First-principles data

With PBE, we obtain for a (001)-oriented WMo6 surface (C2/m) (10.4 Å thick film) an average nearest-neighbour interatomic distance of 2.622 Å, a film thickness t from the outermost nuclear positions of 9.298 Å and a shortest interatomic distance d_min of 2.550 Å.

With PBE, we obtain for the (11-20) surface of K4ZnCSe (R3m) (5.5 Å film) an average nearest-neighbour interatomic distance of 2.577 Å, a film thickness t from the outermost nuclear positions of 3.623 Å and a shortest interatomic distance d_min of 1.858 Å.

With PBEsol, we obtain for the (11-20) surface of In3AlP4 (P3m1) (6.1 Å film) an average nearest-neighbour interatomic distance of 2.453 Å, a film thickness t from the outermost nuclear positions of 4.607 Å and a shortest interatomic distance d_min of 2.312 Å.

Calculations on a (111)-oriented FeSi2 surface (Fm-3m) (9.3 Å thick film) with PBE yield an average nearest-neighbour interatomic distance of 2.300 Å, a film thickness t from the outermost nuclear positions of 7.323 Å and a shortest interatomic distance d_min of 2.274 Å.

With PBEsol, we obtain for a (100)-oriented tetragonal Pt2Si surface (7.9 Å thick film) an average nearest-neighbour interatomic distance of 2.431 Å, a film thickness t from the outermost nuclear positions of 5.985 Å and a shortest interatomic distance d_min of 2.409 Å.

With r2SCAN, we obtain for a (100)-oriented ordered GaP0.4As0.6 surface (Imm2) (3.9 Å thick film) an average nearest-neighbour interatomic distance of 2.326 Å, a film thickness t from the outermost nuclear positions of 2.739 Å and a shortest interatomic distance d_min of 2.281 Å.

Calculations on a (001)-oriented PtS2 surface (Pa-3) (8.7 Å thick film) with PBEsol (remark: doubtful: the cells may differ in a second way, such as a distortion that only some of them made, so their differences needn't come from the stated change) yield an average nearest-neighbour interatomic distance of 2.265 Å, a film thickness t from the outermost nuclear positions of 8.482 Å and a shortest interatomic distance d_min of 2.209 Å.

With PBEsol, we obtain for a (0001)-oriented Mo3TlSe3 surface (P63/m) (8.9 Å thick film) an average nearest-neighbour interatomic distance of 2.655 Å, a film thickness t from the outermost nuclear positions of 6.800 Å and a shortest interatomic distance d_min of 2.504 Å.